Computed values

Crystal	Method	Remark	Result
interface of InGaAs (31.25% In) with GaAsP (6.25% P) on GaAs(001)	HSE06 + SOC	-	electron barrier from the first layer into the second 0.321 eV; hole barrier from the first layer into the second 0.155 eV; calculated first layer's gap 0.878 eV; calculated second layer's gap 1.35 eV
interface of GaAs with In0.125Ga0.875As0.0625P0.9375 on GaAs(001)	HSE06 + SOC	-	electron barrier from the first layer into the second 0.173 eV; hole barrier from the first layer into the second 0.292 eV; calculated first layer's gap 1.30 eV; calculated second layer's gap 1.77 eV
interface of Zn0.4375Mg0.5625S0.3125Se0.6875 with Ge on Ge(110)	HSE06 + SOC	this method failed a lab check: barrier for electrons	electron barrier from the first layer into the second -0.273 eV
interface of Hg0.25Zn0.4375Mg0.3125S with HgZnSe (6.25% Hg) on GaAs(001)	HSE06 + SOC	-	electron barrier from the first layer into the second 0.352 eV; hole barrier from the first layer into the second -0.726 eV; calculated first layer's gap 2.45 eV; calculated second layer's gap 2.07 eV
interface of In0.3125Ga0.6875As0.25Sb0.75 with Al0.375Ga0.625As0.0625Sb0.9375 on GaSb(001)	HSE06 + SOC	-	electron barrier from the first layer into the second 0.590 eV; hole barrier from the first layer into the second 0.107 eV; calculated first layer's gap 0.313 eV; calculated second layer's gap 1.01 eV
interface of BaSnO3 with LaScO3 on BaSnO3(001)	a dielectric-dependent hybrid + SOC	this method failed a lab check: barrier for electrons	electron barrier from the first layer into the second 3.51 eV
interface of SiGe (75% Ge) with SiGe (50% Ge) on Ge(110)	HSE06 + SOC	-	electron barrier from the first layer into the second -0.106 eV; hole barrier from the first layer into the second 0.148 eV; calculated first layer's gap 0.850 eV; calculated second layer's gap 0.893 eV
interface of GaAs0.6875P0.1875Sb0.125 with SiGe (87.5% Ge) on Ge(110)	HSE06 + SOC	this method failed a lab check: barrier for electrons	electron barrier from the first layer into the second -0.106 eV
interface of InP with In0.375Ga0.625As0.9375P0.0625 on In0.375Ga0.625As(001)	HSE06 + SOC	-	electron barrier from the first layer into the second -0.223 eV; hole barrier from the first layer into the second -0.390 eV; calculated first layer's gap 1.40 eV; calculated second layer's gap 0.790 eV
interface of InAsP (75% P) with InAlAs (68.75% In) on InP(001)	HSE06 + SOC	-	electron barrier from the first layer into the second 0.0838 eV; hole barrier from the first layer into the second -0.174 eV; calculated first layer's gap 1.09 eV; calculated second layer's gap 1.00 eV
interface of β-(Al0.375Ga0.625)2O3 with β-(Al0.25Ga0.75)2O3 on β-Al1.5Ga0.5O3(−201)	a dielectric-dependent hybrid + SOC	-	electron barrier from the first layer into the second -0.256 eV; calculated first layer's gap 6.10 eV; calculated second layer's gap 5.75 eV
interface of GaAs with In0.3125Al0.6875As0.125P0.875 on GaAs(001)	HSE06 + SOC	-	electron barrier from the first layer into the second 0.0248 eV; hole barrier from the first layer into the second 0.732 eV; calculated first layer's gap 1.30 eV; calculated second layer's gap 2.06 eV
interface of Cd0.9375Mg0.0625Se0.5625Te0.4375 with Hg0.5Mg0.5Se0.625Te0.375 on CdS0.4375Te0.5625(001)	HSE06 + SOC	-	electron barrier from the first layer into the second -0.186 eV; hole barrier from the first layer into the second 0.0899 eV; calculated first layer's gap 1.25 eV; calculated second layer's gap 1.15 eV
interface of Si with SiGe (78.125% Ge) on Si0.75Ge0.25(001)	HSE06 + SOC	-	electron barrier from the first layer into the second 0.443 eV; hole barrier from the first layer into the second -0.694 eV; calculated first layer's gap 0.961 eV; calculated second layer's gap 0.710 eV
AlAs/Al0.0625Ga0.9375As on AlP0.75Sb0.25(001)	HSE06 + SOC	-	electron barrier from the first layer into the second -0.0157 eV; hole barrier from the first layer into the second -0.553 eV; calculated first layer's gap 1.95 eV; calculated second layer's gap 1.38 eV
In0.4375Al0.1875Ga0.375P/In0.75Al0.25P on GaAs(001)	HSE06 + SOC	-	electron barrier from the first layer into the second -0.109 eV; hole barrier from the first layer into the second -0.0662 eV; calculated first layer's gap 2.18 eV; calculated second layer's gap 2.00 eV
interface of InAlP (81.25% In) with In0.875Al0.0625Ga0.0625P on InP(001)	HSE06 + SOC	-	electron barrier from the first layer into the second -0.174 eV; hole barrier from the first layer into the second -0.0458 eV; calculated first layer's gap 1.68 eV; calculated second layer's gap 1.46 eV
interface of InAsSb (6.25% Sb) with InGaAs (62.5% In) on InAs0.9375Sb0.0625(110)	HSE06 + SOC	a layer has next to no gap	electron barrier from the first layer into the second -0.118 eV; hole barrier from the first layer into the second -0.0437 eV; calculated first layer's gap 0.207 eV; calculated second layer's gap 0.0451 eV
Si0.09375Ge0.90625/ZnS0.5Se0.3125Te0.1875 on GaAs(110)	HSE06 + SOC	this method failed a lab check: barrier for electrons	electron barrier from the first layer into the second 0.0715 eV
interface of ZnMgSe (75% Zn) with ZnSSe (75% Se) on ZnSe(001)	HSE06 + SOC	-	electron barrier from the first layer into the second 0.00179 eV; hole barrier from the first layer into the second -0.113 eV; calculated first layer's gap 2.54 eV; calculated second layer's gap 2.43 eV
interface of In0.8125Al0.125Ga0.0625As with In0.6875Al0.25Ga0.0625As0.9375Sb0.0625 on InP(001)	HSE06 + SOC	-	electron barrier from the first layer into the second 0.141 eV; hole barrier from the first layer into the second -0.0225 eV; calculated first layer's gap 0.635 eV; calculated second layer's gap 0.754 eV
interface of SiGe (40.625% Ge) with SiGe (78.125% Ge) on Si0.59375Ge0.40625(001)	HSE06 + SOC	-	electron barrier from the first layer into the second 0.198 eV; hole barrier from the first layer into the second -0.388 eV; calculated first layer's gap 0.978 eV; calculated second layer's gap 0.787 eV
interface of SiGe (87.5% Ge) with SiSn (6.25% Sn) on Si0.5Ge0.5(001)	HSE06 + SOC	-	electron barrier from the first layer into the second -0.506 eV; hole barrier from the first layer into the second 0.589 eV; calculated first layer's gap 0.777 eV; calculated second layer's gap 0.859 eV
interface of ZnSe with MgS on ZnS0.75Se0.25(001)	HSE06 + SOC	-	electron barrier from the first layer into the second 0.412 eV; hole barrier from the first layer into the second 1.80 eV; calculated first layer's gap 2.33 eV; calculated second layer's gap 4.54 eV